Within HSE06 on r²SCAN geometries, an O atom (bonded to 1 In, 2 Ga and 1 Zn; 2.92 Å from the defect) at an O vacancy (charge +2; the missing O was bonded to 3 Ga; nearest metals Ga at 1.6 Å, Ga at 2.1 Å, Ga at 2.7 Å, Ga at 2.7 Å and In at 3.2 Å) in amorphous InGaZnO4 (cooled at 3 K/ps) (remark: such values missed their lab check; a learned potential made the glass; includes a lasting rearrangement of the glass) is found to have a NQCC C_Q for ¹⁷O of -2.54 MHz. Within r²SCAN on HSE06 geometries, the S-vacancy pair (S$_{P}$–V$_{Ga}$) in GaP (charge -1, spin 1/2, about Cs symmetry, nucleus: P with 4 Ga at 2.36 to 2.38 Å, 3.95 Å from the atom with the most spin, mean of 2 alike) is found to have a Voronoi spin population of the atom of 0.024 electrons.